DFT results

Cs3Rb2ReO6 (space group C2/m) was studied in r2SCAN, where its average QTAIM charge of Cs equals 0.83 e, its average QTAIM charge of Rb equals 0.84 e, its average QTAIM charge of Re equals 3.07 e and its average QTAIM charge of O equals -1.21 e. Within r2SCAN, TlMnRuO₆ (space group P312, no. 149) is found to have a closest Mn–O contact distance of 1.89 Å, a closest Ru–O contact distance of 1.94 Å and a closest Tl–O contact distance of 2.28 Å. Within r2SCAN, FeCo₅Ga₂ (space group I4/mmm, no. 139) is found to have a volume dependence of the magnetic moment, ∂ln m/∂ln V of 0.65 and a B of 177 GPa. Cs₂PrSmSe₄ (space group P2/m, no. 10) was studied in r2SCAN+rVV10, where its volume per atom equals 34.0 Å³ per atom.